First-principles data

Calculations on CaOHI [Pnma, orthorhombic] with G0W0@r2SCAN yield a calculated difference between the direct and fundamental G0W0 band gaps without excitonic effects of 0.00 eV.